Calculated properties

orthorhombic EuZn intermetallic (space group Pnma) (using the EuAg cell parameters) was studied in HSE12s, where its N(E) within ~0.4 eV of E$_{F}$ equals 0.750 states/eV per atom, its spin polarisation in the vicinity of the Fermi level equals 22.46 % and its maximum local spin moment equals 7.101 μB.
Within optB88-vdW, cubic nickel copper selenide Ni$_{4}$CuSe$_{8}$ (space group F$\bar{4}$3m) is found to have a N(E) within ~0.4 eV of E$_{F}$ of 0.585 states/eV per atom.
Within BEEF-vdW, Te3As4 (space group R-3m) (-1.5% uniaxial strain along [0001]) (remark: doubtful: the k-mesh, or the interpolation on it, may be too coarse) is found to have a N(E) within ~0.4 eV of E$_{F}$ of 0.198 states/eV per atom.
orthorhombic calcium magnesium manganese oxide CaMgMn$_{4}$O$_{10}$ (space group Amm2) was studied in PBEsol (remark: not the ground state), where its N(E) within ~0.4 eV of E$_{F}$ equals 0.287 states/eV per atom, its spin polarisation in the vicinity of the Fermi level equals 54.41 % and its maximum local spin moment equals 2.178 μB.
monoclinic Ba$_{3}$Sr$_{3}$Ir$_{3}$Al$_{2}$Ga (space group Cm) (+1.6% strain along [010], no Poisson relaxation) was studied in HSE06, where its N(E) within ~0.4 eV of E$_{F}$ equals 0.670 states/eV per atom, its E$_{strain}$ equals 1.805 meV atom⁻¹ and its uniaxial normal stress (compression negative) equals 0.967 GPa.
Within r2SCAN, orthorhombic Co$_{5}$Al$_{6}$ intermetallic (space group Immm) is found to have a N(E) within ~0.4 eV of E$_{F}$ of 0.396 states/eV per atom, a polycrystalline shear modulus in the Voigt-Reuss-Hill approximation of 115.9 GPa, a Young's modulus (Voigt–Reuss–Hill average) of 284.7 GPa, a Voigt-Reuss-Hill Poisson ratio ν$_{VRH}$ of 0.228, an aggregate compressional wave velocity V$_{P}$ of 7.611 km/s and a S-wave velocity of the polycrystalline material of 4.517 km/s.
cubic ZrTiTa$_{12}$W$_{2}$ intermetallic (space group Fm$\bar{3}$) (+1% uniaxial deformation along [110]) was studied in PBEsol, where its N(E) within ~0.4 eV of E$_{F}$ equals 1.015 states/eV per atom, its E$_{strain}$ equals 0.664 meV atom⁻¹ and its uniaxial normal stress (compression negative) equals 1.255 GPa.
orthorhombic Y$_{6}$HgIn$_{5}$ intermetallic (space group Cmmm) was studied in r2SCAN, where its N(E) within ~0.4 eV of E$_{F}$ equals 0.548 states/eV per atom.